Simulation summary

Compound & Symmetry & System & Functional & Remark & Result \\
\hline
cubic BiNiSe & P2$_1$3, No. 198 & - & PBEsol & - & N(E) within ~0.4 eV of E$_F$ 0.492 states/eV per atom \\
beta-TaNO & P21/c & Y substituting for Ta, 1 in 8 & PBEsol & doubtful: this method may have relaxed the cell to another structure than the given one & substitution energy E$_{sub}$ 2.46 eV \\
Cs2LiCoC6N6 & Fm-3m & neutral Cs vacancy, 32-atom cell, from the pure elements & LDA & doubtful: it includes the strain energy of another functional's geometry & ΔE$_f$ 5.77 eV \\
thortveitite-type In2Ge2O7 & C2/m & Bi substituting for Ge, 1 in 6 & r2SCAN & - & substitution energy E$_{sub}$ 4.09 eV \\
Pb8S5Se3 & P1 & In substituting for Pb (site 3 of 8), 1 in 16 & HSE06 & - & calculated largest energy gap near the Fermi level 0.811 eV; calculated gap between the highest occupied and lowest unoccupied levels 0.000 eV \\
tetragonal Al$_2$RhTa & P4/mmm, No. 123 & Ti replacing Ta, 1 of 8 replaced & TPSS & doubtful: it includes the strain energy of another functional's geometry & substitution energy E$_{sub}$ -0.45 eV \\
tetragonal Al$_4$V$_5$ & I4/mmm, No. 139 & (110) face, 6.1 Å slab & r²SCAN+D3(BJ) & - & N(E) within ~0.2 eV of E$_F$ 0.678 states/eV per atom \\
Sc3RhGa2 & P4/mmm & (110) surface, 4.6 Å film & optB88-vdW & - & calculated band gap 0.00 eV \\
TlCrVI6 & P312 & (11-20) surface, 14.2 Å film & r2SCAN & doubtful: it includes the strain energy of another functional's geometry & E$_{surf}$ 0.19 J/m² \\
Pb4GeTe5 & I4 & (110) surface, 14.2 Å film & rev-vdW-DF2 & - & calculated minimum direct band gap 1.174 eV \\
orthorhombic Li$_4$O$_4$Sn & Cmcm, No. 63 & - & MACE-MPA-0 (machine-learned potential) & - & arithmetic mean of the Voigt and Reuss shear moduli 41.71 GPa; polycrystalline Young's modulus (Hill) 106.3 GPa; highest phonon frequency at q = 0 for the cell used in the calculation 632.6 cm^-1; Poisson's ratio (Voigt–Reuss–Hill average) 0.275; longitudinal acoustic velocity (polycrystalline average) 6.173 km s⁻¹; transverse acoustic velocity v$_T$ in polycrystalline form 3.440 km s⁻¹ \\
tetragonal IrPtZnZr & I$\bar{4}$m2, No. 119 & - & PET-OMAD-S (machine-learned potential) & - & bulk elastic modulus 197 GPa \\
ScNbPd14 & P4/mmm & Cd substituting for Pd (site 2 of 5), 1 in 28 & HSE06 & - & substitution energy E$_{sub}$ -1.33 eV \\
hexagonal Ni$_2$PTe$_2$ & P6$_3$/mmc, No. 194 & sheet, 2-layer-thick film & r²SCAN+rVV10 & - & cleavage energy 0.39 J/m² \\
Ga2Se2Te & I41md & Zr substituting for Ga, 1 in 12 & PBEsol & - & net spin magnetisation per cell 0.954 μ_B; largest atomic spin magnetic moment 0.365 μ_B \\
CaGeO3 & C2/c & (001) surface, 5.4 Å film & HSE06 & - & mean nearest-neighbor separation 1.876 Å; film thickness (nucleus to nucleus) 4.522 Å; minimum nearest-neighbour distance 1.716 Å \\
hexagonal CHfNbSn & P6$_3$mc, No. 186 & (10$\bar{1}$0) face, 8.4 Å slab & r2SCAN & - & electron work function 3.85 eV \\
tetragonal Cr$_4$Mo & I4/m, No. 87 & (110) face, 9.1 Å slab & LDA & - & E$_{surf}$ 3.91 J/m² \\
chalcopyrite-type CuN$_2$P & - & In replacing Cu, 1 of 8 replaced & r2SCAN & - & unit-cell parameter a 4.587 Å; lattice parameter c 7.621 Å; mean dopant-site bond length (CN = 4) 2.357 Å; volumetric strain based on volume per atom 5.054 % \\
AlInSe$_3$ & - & As replacing Se (next to 3 Al) in a sheet, 4.76% As-doped & HSE06 & - & calculated gap between the highest occupied and lowest unoccupied levels 0.000 eV \\
Ti$_4$GeC$_2$P & P-6m2 & neutral interstitial Ge (Ge$_{i}$), 32-atom cell & r2SCAN & - & N(E) within ~0.4 eV of E$_F$ 0.408 states/eV per atom \\
Hf$_2$Se$_6$Ta & - & neutral vacant Hf site in a sheet, 27-site supercell & vdW-DF-cx & doubtful & electron work function 5.74 eV \\
orthorhombic ordered Ba$_{0.5}$Sr$_{1.5}$Zn$_4$AlSn$_3$ & Fmm2, No. 42 & - & r²SCAN+SOC & - & calculated band gap 0.00 eV \\
MgSbSe2Br & C2/m & - & PBEsol & - & lowest optical phonon frequency at Γ (imaginary shown as negative) 44.28 cm^-1 \\